Calculated properties

r²SCAN on HSE06 geometries run on β-trisilicon tetranitride [P6₃/m], Si self-interstitial, charge +3, spin 1/2, about Cs symmetry, nucleus: N with 3 Si at 1.74 Å, 3.36 Å from the atom with the most spin finished: e²Qq/h (¹⁴N) = -2.09 MHz, net spin within the atom's Voronoi cell = 0.040 electrons
transition-state theory on optB88-vdW//r²SCAN+rVV10 run on bare TiN(100), reaction MoOF4 → MoOF4* (between the inhibitors) at a full inhibitor layer of butanethiol (bound by BuSH → C4H9S* + ½ H2; 5.6 per nm²), less one molecule per cell,, 1.78 nm² cell, gas at 10 Pa (remark: not checked against measurements; from a constrained structure, not a true saddle; other bonds change too; the adsorbed precursor is ionized, so this holds only at about one per cell; the product can fall back, so it assumes a further step that takes 1 s; the reference layer relaxed to a lower form; the top may be a constrained point on the way into the layer; with estimated vibrations) finished: common logarithm of the net per-site reaction rate in s⁻¹ at 250 °C, competition from other reactions ignored = 1.3, common logarithm of the net per-site reaction rate in s⁻¹ at 400 °C, competition from other reactions ignored = -2.2, common logarithm of the net per-site reaction rate in s⁻¹ at 550 °C, competition from other reactions ignored = -4.3
r²SCAN+rVV10 + transition-state theory with a kT/h prefactor run on Ge_2O≡Ge dangling bond near the Ge(001)/GeO₂ interface, 0.9 Å into the Ge from interface 1, total charge 0, reaction: Ge-H + HF → Ge-F + H2 (remark: one path at one site in one model; not checked against measurements) finished: log10 of the ZPE-corrected forward rate constant in s⁻¹ at 125 °C = -5.6, log10 of the ZPE-corrected forward rate constant in s⁻¹ at 400 °C = 2.2, log10 of the reverse-reaction rate per second with zero-point vibrational energy correction, 125 °C = -8.2, log10 of the reverse-reaction rate per second with zero-point vibrational energy correction, 400 °C = 0.7
r²SCAN ΔSCF run on amorphous In-Ga-Zn oxide (In:Ga:Zn = 4:1:1), O atom (neighbours Ga at 1.82 Å (which has 4 O), In at 2.11 Å (6 O), In at 2.34 Å (6 O)), defect-free, quenched sample 3 (remark: not checked against measurements; a learned potential made the glass) finished: O 1s core-level binding energy shift relative to the O average in the defect-free film = -0.18 eV
hybrid DFT (HSE06) run on alpha-quartz silicon(IV) oxide, C-P pair (C_Si–P_Si), charge 0, spin 1/2, about C1 symmetry, nucleus: Si with 4 O at 1.61 to 1.62 Å, 2.89 Å from the atom with the most spin (remark: this charge is never the stable one; the isotropic part lacks core polarization) finished: ²⁹Si Fermi contact term = -9.35 MHz, anisotropic HF interaction constant b for ²⁹Si (defined by A∥ = a + 2b) = -1.84 MHz
ωB97M-V//ωB97X-D3(BJ) run on the gas-phase ion-pair formation e⁻ + HfCl3(dmp) → HfCl2(dmp)⁺ + Cl⁻ + e⁻, dmp: 3-dimethylaminopropyl (remark: not checked against measurements) finished: minimum energy thermochemically required for the reaction at 0 K = 7.00 eV
DFT (r2SCAN) run on aluminum- and scandium-doped Pca2_1 ZrO₂ with the two dopants on 6.25% and 6.25% of the cation sites respectively and 3.12% of the O sites vacant for charge compensation, σ = 0, Zr₂₈Al₂Sc₂O₆₂ SQS (one configuration), monodomain, direction 1 = longest axis, direction 3 = +P defined from the fluorite structure (remark: not checked against measurements; the polar phase is strongly distorted; a more distorted form of the stress-free polar phase is lower) finished: C11 = 276 GPa, C22 = 367 GPa, C33 = 366 GPa, C23 = 123 GPa, C13 = 90 GPa, C12 = 114 GPa
DFT (r2SCAN) run on low-density a-InGaZnO₄ model with ρ = 5.53 g·cm⁻³, Ga atom (bonded to 5 O; 3.28 Å from the defect) at an O vacancy holding one H (charge +1; as H on metal; the missing O was bonded to 3 In and 1 Ga; nearest metals Ga at 1.9 Å, In at 2.5 Å, In at 2.5 Å, In at 2.6 Å and Ga at 3.3 Å) (remark: not checked against measurements; a learned potential made the glass; without the cell's charged background, about 0.2 eV higher per unit of positive charge; with the core hole its sign may differ) finished: ΔEB(Ga 1s, initial state) with respect to the pristine-film Ga average = 0.32 eV, initial-state contribution to the Ga 1s binding energy shift, referenced to the same atom with no defect present = 0.11 eV
DFT (r2SCAN) run on monoclinic HfO2 [P21/c], interstitial H next to interstitial N, charge 0, atom: Hf with 7 O at 2.11 to 2.25 Å and 1 N at 2.20 Å, 2.2 Å from the defect finished: QTAIM atomic charge of Hf in the ground state = 2.63 e, defect-induced change in the Bader charge on hafnium = -0.02 e
ωB97M-V//ωB97X-D3(BJ) run on gaseous SiHF2I, name: difluoroiodosilane finished: energy change of the cation on relaxation from the neutral geometry = -0.40 eV
B3LYP-D4/C-PCM run on first intermediate in the aqueous cleavage of the Si-O bond of Si(OH)F2-OSiH3 (a cluster model of SiO2) by water (helped by H2SO4), 3 further explicit waters, etchant at 1 mol/L, its parts already together, associative path; at this point: adduct finished: Si–O_LG distance (LG: leaving group) = 1.655 angstrom
HSE06 on r²SCAN geometries run on amorphous indium zinc oxide with an atomic In:Zn ratio of 1:2, In atom (bonded to 5 O; 3.56 Å from the defect) at interstitial H (charge -1; as H on metal; nearest metals Zn at 1.7 Å, Zn at 1.7 Å, Zn at 1.8 Å, Zn at 2.8 Å and In at 3.2 Å) (remark: such values missed their lab check, which had only other elements; a learned potential made the glass; it may ionize in a larger cell; usually not the lowest form at this charge) finished: QCC C_Q for In-115 = 142 MHz
transition-state theory on r²SCAN+rVV10 run on bare Mo(110), reaction Mo(cht)(CO)3 → Mo(cht)(CO)2* + CO* (Mo(cht)(CO)3 = tricarbonyl(cycloheptatriene)molybdenum) at a full inhibitor layer of butanethiol (bound by BuSH → C4H9S* + ½ H2; 5.9 per nm²), less one molecule per cell,, 1.54 nm² cell, gas at 10 Pa (remark: not checked against measurements; a higher saddle may lie on the way; from a constrained structure, not a true saddle; other bonds change too; the inhibitors move aside, over an unknown barrier; the top may be a constrained point on the way into the layer; with estimated vibrations) finished: Arrhenius activation energy Ea with the adsorbed state as initial state, T = 250 °C = 2.03 eV, lg(A/s⁻¹) for the forward reaction of the adsorbed reactant, T = 250 °C = 10.3, log k (base 10, k in s⁻¹) for the surface reaction from the adsorbed state at 250 °C = -9.3, log10 of the reactive sticking probability at 250 °C = -22.2
r²SCAN+rVV10 run on a single Co adatom on two layers of pseudomorphic Cu on Co(0001) (remark: this method missed its lab check on metal adatoms; the added element's arrangement is assumed) finished: atomic adsorption energy with respect to the isolated atom (negative means binding) = -3.088 eV
RPBE run on single Ru adatom at a type-A step edge (square microfacet) of Pt(111) (remark: the adatom is metastable, as it's lower once it enters or rearranges the surface) finished: step attachment energy at the ascending step edge, relative to the terrace (negative if bound to the step) = -1.033 eV
ωB97M-V/SMD//B3LYP-D4 with 12 explicit outer waters run on the aqueous equilibrium [Cu(H2O)4]⁺ + C2H3N3 ⇌ [Cu(C2H3N3)(H2O)2]⁺ + 2 H2O, ligand, in any protonation state: 1,2,3-triazole (remark: this method missed its lab check; the method's mean absolute error on like measurements is 1.8 log units) finished: base-10 logarithm of the binding constant K at 25 °C = 3.6, standard molar Gibbs energy of reaction at 25 °C = -20.4 kJ/mol
r²SCAN+rVV10 run on Se_Sn in a puckered SnSe single layer without substrate finished: stable charge state at midgap Fermi level = -2 e
LAK on r²SCAN geometries run on amorphous In-Ga-Zn oxide (In:Ga:Zn = 1:3:6), Zn atom (neighbours O at 1.88, 1.91, 1.95 and 2.32 Å; nearest metal Ga at 2.95 Å; 4.86 Å from the defect) at an O vacancy holding one H (charge 0; as H on metal; the missing O was bonded to 1 Ga and 3 Zn; nearest metals Ga at 1.8 Å, Zn at 2.0 Å, Zn at 2.0 Å, Zn at 2.6 Å and In at 3.3 Å) (remark: not checked against measurements; a learned potential made the glass; the isotropic part lacks core polarization; this form is never the stable one in HSE06) finished: isotropic ⁶⁷Zn hyperfine coupling constant = 8.6 MHz, ⁶⁷Zn HFC tensor principal value of least magnitude = 8.2 MHz, intermediate-magnitude principal value of the ⁶⁷Zn hyperfine tensor = 8.3 MHz, largest-magnitude ⁶⁷Zn A-tensor principal component = 9.3 MHz
harmonic transition-state theory on optB88-vdW//rev-vdW-DF2 run on the reaction CF* → C* + F* on Rh(111) (remark: the same calculation in rev-vdW-DF2 missed its lab check on barriers) finished: log₁₀ of the forward rate constant kf (s⁻¹) at 200 °C = -2.2, log₁₀ of the forward rate constant kf (s⁻¹) at 300 °C = 0.5, log₁₀ of the forward rate constant kf (s⁻¹) at 400 °C = 2.4, common logarithm of the rate constant of the back reaction in s⁻¹ per site, at 300 °C and unit coverages = 3.4
HSE06 (partly with r²SCAN force constants) + T-matrix and Boltzmann transport run on zinc-blende aluminium arsenide [F4̄3m], S incorporated on the As sublattice, N_defect = 1e20 cm^-3, charge state +1, free-carrier scattering omitted (remark: the same calculation in r2SCAN missed its lab check on dopants that give free carriers; the defect's scattering is probably a little low) finished: average phonon-defect scattering rate at 0.5 THz = 0.0054 ns⁻¹, average phonon-defect scattering rate at 1 THz = 0.091 ns⁻¹, average phonon-defect scattering rate at 1.5 THz = 0.52 ns⁻¹, average phonon-defect scattering rate at 2 THz = 2.2 ns⁻¹, average phonon-defect scattering rate at 3 THz = 23 ns⁻¹, average phonon-defect scattering rate at 4 THz = 50 ns⁻¹
DFT (r2SCAN) run on aluminium nitride [P6₃mc], hexagonal wurtzite, shear plane (112̄2), shear direction [1̄1̄23], cell otherwise free to deform finished: stiffness of the softest long-wavelength acoustic mode at a shear strain of 21% = 19.9 GPa
a collision-limit estimate on CCSD(T)//PBE0-D3(BJ) run on the gas-phase reaction In(triaz) → In + triaz, triaz: 1,3-diisopropyltriazenido (remark: not checked against measurements; spin-orbit coupling is treated only roughly; the program warned about an electronic state) finished: maximum possible log10 k∞ at 200 °C, k∞ in s⁻¹ = -20.1, maximum possible log10 k∞ at 300 °C, k∞ in s⁻¹ = -13.6, maximum possible log10 k∞ at 400 °C, k∞ in s⁻¹ = -9.1
ωB97M-V//ωB97X-D3(BJ) run on the gas-phase dissociative ionization e⁻ + Rh(MeCp)(CO) → Rh(CO)⁺ + MeCp + 2 e⁻ (remark: not checked against measurements; a ground state's spin is unsure) finished: minimum energy thermochemically required for the reaction at 0 K = 10.51 eV
harmonic transition-state theory on optB88-vdW//rev-vdW-DF2 run on the reaction CHCCC* → CCCC* + H* on Ru(10-15) (remark: the same calculation in rev-vdW-DF2 missed its lab check on barriers) finished: log₁₀ of the forward rate constant kf (s⁻¹) at 200 °C = 6.2, log₁₀ of the forward rate constant kf (s⁻¹) at 300 °C = 7.4, log₁₀ of the forward rate constant kf (s⁻¹) at 400 °C = 8.2, common logarithm of the rate constant of the back reaction in s⁻¹ per site, at 300 °C and unit coverages = 6.2
transition-state theory on rev-vdW-DF2//r²SCAN+rVV10 run on a-Al₂O₃ with a surface OH coverage of 7.2 per nm², Mo(CO)6 adsorbed on a full inhibitor layer of benzotriazole (bound by benzotriazole + OH* → C6H4N3* + H2O; 3.6 per nm²), less one molecule per cell,, 1.11 nm² periodic slab model (remark: not checked against measurements; one patch of a glass that a learned potential made; the slab has a lower form; with estimated vibrations) finished: Arrhenius activation energy of molecular desorption at 250 °C = 0.41 eV, log10[k_des,mol (s⁻¹)] at 150 °C = 11.5, log10[k_des,mol (s⁻¹)] at 250 °C = 12.4, log10[k_des,mol (s⁻¹)] at 350 °C = 13.1
hybrid DFT (HSE06) run on bixbyite In2O3 [Ia-3], Hf migration by the vacancy mechanism, path: the lowest for long-range travel, on In's site, paired with a vacancy of In, charge -2 (remark: not checked against measurements) finished: E_mig = 3.04 eV, migration volume ΔVm = ∂Em/∂P = -0.8 Å³, dE_m/dε for in-plane biaxial strain, (001) plane (ε > 0 in tension, min. over orientations) = -146 meV/%, biaxial strain sensitivity of the activation energy for migration, (001) plane, tension positive, signed maximum over orientations = 121 meV/%, min. dE_m/dε over orientations (uniaxial stress ∥ [110], tensile ε > 0) = -77 meV/%, largest (most positive) strain coefficient of the migration energy among orientations, under uniaxial tension along [110] = 104 meV/%
r²SCAN+rVV10 + harmonic transition-state theory on rescaled r²SCAN geometries and vibrations run on wolfram [Pm3̄n], Fᵢ migration, HF/H₂ atmosphere at 1 bar per gas, treated as a dilute solid solution with no compound precipitation (remark: not checked against measurements) finished: common logarithm of the permeability coefficient in atoms per metre per second at 100 °C = -54.7, common logarithm of the permeability coefficient in atoms per metre per second at 400 °C = -22.6, common logarithm of the permeability coefficient in atoms per metre per second at 800 °C = -7.7
ωB97X-D3(BJ) run on gaseous AlMe2(PH3)⁺, singlet, cation of: dimethyl(phosphine)aluminium finished: net atomic charge of aluminum in the Hirshfeld scheme = 0.68 e, stockholder (Hirshfeld) charge on each methyl ligand = -0.07 e, total Hirshfeld charge q of the PH3 moiety = 0.47 e
DFT (r2SCAN) run on ruthenium monoaluminide [Pm3̄m], fully relaxed (112)[1̄1̄1] shear deformation (remark: past the first instability in r2SCAN) finished: shear-induced dilatation at 24.5% shear strain = 2.1 %, shear-induced dilatation at 25.4% shear strain = 2.2 %, shear-induced dilatation at 26.2% shear strain = 2.4 %, shear-induced dilatation at 28% shear strain = 2.6 %
hybrid DFT (HSE06) run on cubic strontium titanium trioxide [Pm3̄m], Cr incorporated on the Ti sublattice (remark: this method missed its lab check on levels) finished: luminescence band width at 300 K for capture of an electron by the defect with charge 0 = 0.73 eV
CCSD(T)//PBE0-D3(BJ) run on the gas-phase reaction V(OMe)4 → V(OMe)3 + OMe (remark: not checked against measurements) finished: enthalpy of bond dissociation at 298 K = 359.4 kJ/mol
r²SCAN+rVV10 run on Mo(CO)6 adsorbed on bare Ge(100), with buckled dimers (p(2×2)), coverage 0.78 per nm², intact (remark: at best metastable, as a reacted form is lower in r2SCAN+rVV10) finished: shortest adsorbate-surface O(ads)···Ge(surf) contact (non-bonded) = 3.25 angstrom